| formula | case | method | remark | C_Q(⁶⁷Zn) [MHz] |
|---|---|---|---|---|
| a-InGaZnO<sub>4</sub> model prepared by cooling at 3 K/ps | Zn atom (bonded to 4 O at 1.88 to 2.01 Å), defect-free, quenched sample 8 | HSE06 on r2SCAN geometries | such values missed their lab check; a learned potential made the glass | 21.9 |